bare Mo(110), band of the antisymmetric C-H stretch of CH3 bonded to Mo and Si (2 modes per cell) at the reacting site before the step Cl* + SiMe3* → SiMe3Cl (earlier: SiMe3Cl dissociates at its bond to Cl), 1.1 nm² cell | rev-vdW-DF2 (remark: not checked against measurements) | IR intensity per cell from the dynamic dipole normal to the surface 0.0 km/mol
monoclinic hafnium dioxide, (Nb(Hf) + Y(Hf)) complex, charge +1, spin 1/2, about C1 symmetry, nucleus: Nb with 7 O at 1.88 to 2.24 Å, part of the defect, 3.71 Å from the atom with the most spin | DD-PBE0 on HSE06 geometries (remark: transition-metal guests' couplings missed their lab check) | ⁹³Nb isotropic hyperfine coupling constant -1.59 MHz | anisotropic hyperfine constant b of ⁹³Nb (A∥ = a + 2b) 0.35 MHz
conversion of the adsorbed copper complex Cu(dmap)2 into Cu(CH3N(CH3)CH2C(CH3)O)(dmap)* + H* on Al-terminated θ-CuAl2(001) bearing 2.7 C2H5 per nm², 1.83 nm² cell, dmap: 1-dimethylamino-2-propoxide | optB88-vdW//rev-vdW-DF2 (remark: the same calculation in rev-vdW-DF2 missed its lab check on clean surfaces' barriers; further bonds break past the saddle) | transition-state level on the energy profile, with the gas-phase reactant as zero -3.58 eV
hydroxylated bixbyite In2O3(111) surface with a bridging OH density of 3.4 nm⁻², reaction O-H* + WF6 → O-WF5* + HF (first ligand exchange), 1.78 nm² cell | r²SCAN+rVV10 (remark: other bonds change too) | d(H–F) at the TS (bond formed) 1.08 Å | d(W–O) at the TS (bond formed) 1.77 Å | TS bond length of the O–H bond that is cleaved 1.29 Å | TS bond length of the W–F bond that is cleaved 2.56 Å | νi(TS), lower bound 147 cm^-1
Ca single atom + V_Te(top) + V_Te(bottom), same column, in free-standing 1H-MoTe2 monolayer, where it lands | r²SCAN+rVV10 (remark: this method missed its lab check) | absolute out-of-plane displacement from the sheet mid-plane 2.63 Å
α-aluminium oxide in R-3c, (Hf(Al) + Hf(Al)) complex, charge 0, spin 1, about Ci symmetry, nucleus: O with 3 Al at 1.83 to 1.98 Å and 1 Hf at 2.08 Å, 2.08 Å from the atom with the most spin, mean of 2 alike | r²SCAN on HSE06 geometries (remark: the ground state is unsure; in a test radical the isotropic part was over 25% off the all-electron value) | a_iso(¹⁷O) -5.60 MHz | A_dip(¹⁷O) (A∥ = A_iso + 2A_dip) -1.15 MHz
F at the Σ3 (112)[1-10] symmetric tilt grain boundary in fcc Al, substituting for Al, 1.28 solute atoms per nm² | r²SCAN + Landauer transport (remark: this method missed its lab check on pure metals' clean boundaries; may not be converged) | RA_doped − RA_clean 0.077 fΩ m² | resistance–area product (RA) 0.416 fΩ m² | mean probability of electron backscattering at the interface 37.1 % | Landauer G/A 0.8916 ×10¹⁵ S/m²
amorphous ternary oxide containing gallium and zinc in a mole ratio of 1 to 1, Zn atom (bonded to 4 O; 3.30 Å from the defect) at an O vacancy holding two H (charge 0; as two H on metals; the missing O was bonded to 2 Ga and 1 Zn; nearest metals Ga at 1.7 Å, Ga at 2.0 Å, Zn at 2.4 Å, Zn at 3.0 Å and Zn at 3.3 Å) | HSE06 on r²SCAN geometries (remark: such values missed their lab check; a learned potential made the glass) | zinc-67 quadrupolar coupling C_Q -18.9 MHz
amorphous ternary oxide containing indium and gallium in a mole ratio of 2 to 1, nearest metal to an H on metal at an O vacancy holding two H (charge +2) | r²SCAN (remark: such values missed their lab check; a learned potential made the glass; some sites include a lasting rearrangement of the glass) | mean abs(C_Q) of ⁷¹Ga for 5 sites with Ga as that atom 19.4 MHz | minimum magnitude of C_Q(⁷¹Ga) over 5 such Ga sites 13.2 MHz | absolute ⁷¹Ga C_Q (highest of 5 sites where that metal is Ga) 23.4 MHz | standard deviation (1σ) of the magnitude of the ⁷¹Ga quadrupolar coupling constant C_Q over 5 sites where that atom is Ga 4.2 MHz
Ge(001)-(2×1)-Cl surface, reaction Si2H6(g) + Cl* → SiH3* + SiH3Cl(g) (exchange with a surface group; the two bonds swap partners) at a surface Sn atom next to Ge, 2.56 nm² cell | r²SCAN+rVV10 | Si–Sn distance for the bond formed in the reaction, in the product 2.59 Å
a shorted capacitor of polar (Pca21) ZrO2 (001) between W(110) electrodes, 8 cation planes thick, bcc W strained to fit the film, abrupt single-domain model, polarization counted from cubic fluorite, with 1 O added for each outermost cation at its top interface, polarized toward the top interface | LDA on r²SCAN+rVV10 geometries (remark: not checked against measurements) | change in electron barrier height at the top interface relative to the stoichiometric interface -0.54 eV
isolated Ge atom on Ru(0001) precovered with 1 ML of fcc-site H | transition-state theory on r²SCAN+rVV10 (remark: this method missed its lab check on barriers; the prefactor is assumed, and may be tenfold off) | hopping rate per path in the easiest direction at 25 °C 0.0063 s⁻¹ | hopping rate per path in the easiest direction at 100 °C 8.1 s⁻¹ | hopping rate per path in the easiest direction at 250 °C 31000 s⁻¹ | hopping rate per path in the easiest direction at 400 °C 3.2e+06 s⁻¹